Within r2SCAN meta-GGA, CuAuCdO (#7) is found to have a calculated Eg of 0.0 eV.
Within r2SCAN meta-GGA, the (111) surface of Cs3AgI2 (Cmcm) is found to have an E_surf of 0.1 J/m2.
Within r2SCAN meta-GGA, Pd4Te3 (#220) is found to have a magnetization M of 0.0 μB per atom.
Ca3MnAsF5 (#186) was studied in r2SCAN+U, where its magnetization M equals 0.0 μB per atom.